First-principles data

LDA gives MnMo7 in P4/mmm (+1.6% biaxial strain in the (100) plane) a density of states within about 0.2 eV of the Fermi level of 0.923 states/eV per atom, a spin polarisation near the Fermi level of 18.35 % and a largest spin moment on one atom of 0.736 μB.

AM05 gives Pt$_{7}$Ni in Fm-3m (ferromagnetic order) a volume of 14.4 Å³ per atom.

SevenNet-0 (machine-learned potential) gives La$_{2}$Sc$_{3}$LuO$_{9}$ in P3m1 a formation energy of -3.40 eV per atom.

DD-RSH-CAM predicts that C28F14S2 in P-1 has a theoretical smallest direct gap of 3.515 eV.

LDA gives C$_{6}$H$_{8}$O$_{5}$ in P2/c (at a pressure of 3 GPa) a theoretical band gap of 2.66 eV.

HSE12s gives ZnCoTe$_{2}$ in P-4m2 a theoretical band gap of 2.05 eV.

HSE06 gives Mg$_{3}$Sc$_{2}$O$_{6}$ in R3m a volume of 12.2 Å³ per atom.

PBEsol+SOC gives PuNTe in P4/nmm ((001) plane strained biaxially by +2%) a density of states within about 0.2 eV of the Fermi level of 1.757 states/eV per atom, a largest spin moment on one atom of 3.493 μB and a largest orbital moment on one atom, in size of 1.417 μB.

MS-B86bl predicts that Sr$_{4}$Au$_{2}$O in P2$_{1}$/m (lattice parameters set to Ba$_{4}$Au$_{2}$O values) has a density of states within about 0.4 eV of the Fermi level of 0.515 states/eV per atom.

B3LYP gives Rb$_{4}$HgP$_{2}$ in R-3m (lattice parameters set to K$_{4}$HgP$_{2}$ values) a theoretical smallest direct gap of 2.268 eV.

TASK predicts that Pb$_{3}$CdSe$_{4}$ in Amm2 (at a pressure of 2 GPa) has a median energy of the optical transitions of 3.920 eV.

HSE12 predicts that ordered Hg$_{0.75}$Zn$_{0.25}$Te in R3m has a theoretical smallest direct gap of 0.611 eV.

r2SCAN predicts that Ta$_{2}$Au$_{9}$Ni in P4/mmm (remark: without LO-TO splitting) has a highest zone-center phonon of 147 cm⁻¹.

r2SCAN gives Ti3Ru2Cu in I4/mmm (I4/mmm order with 67% unlike pairs) a volume of 14.4 Å³ per atom.

BLYP gives ordered Sn$_{0.4}$Si$_{0.2}$Ge$_{0.4}$ in R3m ((0001) plane strained biaxially by +2.4%) a density of states within about 0.2 eV of the Fermi level of 0.078 states/eV per atom.

evGW0@r2SCAN predicts that MgSc$_{2}$SnO$_{6}$ in P-3m1 has a theoretical band gap of 2.89 eV.

MACE-MPA-0 (machine-learned potential) gives Au$_{4}$CuIn in F-43m a volume of 19.8 Å³ per atom.

r2SCAN+rVV10 gives MoTi$_{2}$SSe$_{5}$ in P3m1 a formation energy of -1.07 eV per atom.

r2SCAN gives ScCr$_{4}$C$_{4}$ in I4/m (uniaxial strain ε = +0.5% along [110]) a density of states within about 0.2 eV of the Fermi level of 0.741 states/eV per atom, an energy relative to the unstrained cell of 0.123 meV/atom and a uniaxial stress, positive in tension of 0.873 GPa.

r2SCAN predicts that ordered Ga$_{0.8}$Al$_{0.2}$P$_{0.4}$As$_{0.6}$ in Imm2 ((010) biaxial strain, ε$_{∥}$ = +2.4%, ε$_{⊥}$ = 0) has a hole mass (harmonic mean over directions) of 0.181 m_e, a median energy of the optical transitions of 4.469 eV, an energy relative to the unstrained cell of 14.10 meV/atom and a mean in-plane stress, positive in tension of 4.235 GPa.

LDA gives SrNbF$_{6}$ in Fm-3m a formation energy of -3.52 eV per atom.

PBEsol0 gives Rb$_{2}$SBr$_{4}$ in I4/mmm a theoretical smallest direct gap of 3.885 eV.

PET-OMat-S (machine-learned potential) predicts that Ga$_{4}$NAsSb$_{2}$ in P3m1 has a formation energy of 0.05 eV per atom.

r2SCAN gives CuRh$_{5}$Al$_{9}$ in R3 (at a pressure of 6 GPa) a lattice constant a of 7.098 Å, a lattice constant c of 15.13 Å, a density of 6.196 g/cm³, a mean distance to the nearest neighbour of 2.464 Å, a shortest distance from Cu to its first shell of neighbours of 2.493 Å and a longest distance from Cu to its first shell of neighbours of 2.773 Å.

SevenNet-0 (machine-learned potential) predicts that In$_{5}$BN$_{5}$As in Cm (remark: doubtful: the cells may differ in a second way, such as a distortion that only some of them made, so their differences needn't come from the stated change) has a volume of 17.0 Å³ per atom.

PBEsol gives Ba2UMnO6 in Fm-3m a volume of 14.5 Å³ per atom.

r2SCAN gives InAl2N2Sb in Cm a density of states within about 0.2 eV of the Fermi level of 0.181 states/eV per atom.

PET-OMat-S (machine-learned potential) predicts that TiPtSi$_{2}$ in Pmmm (remark: doubtful: it relaxed to a cell whose proportions differ from the given one's by over 8%; without LO-TO splitting) has a highest zone-center phonon of 347 cm⁻¹.

PBEsol gives ordered In$_{0.5}$Al$_{0.5}$P$_{0.5}$As$_{0.5}$ in Pmm2 (uniaxial strain ε = +1.5% along [001]) a lattice constant a of 4.047 Å, a lattice constant b of 4.073 Å, a lattice constant c of 5.857 Å, a density of 4.260 g/cm³, a mean distance to the nearest neighbour of 2.455 Å and a shortest distance from In to its first shell of neighbours of 2.548 Å.

r2SCAN predicts that CuIn6Sb2 in P-62m (P-62m order with 50% unlike pairs) has a volume of 25.5 Å³ per atom.

HSE12s predicts that CuAuLi$_{8}$ in I4$_{1}$/a has a theoretical band gap of 0.00 eV.

HSE06 gives Cu$_{2}$CdIn$_{2}$Se$_{5}$ in Cm ((001) plane strained biaxially by -1.6%) a volume of 25.3 Å³ per atom.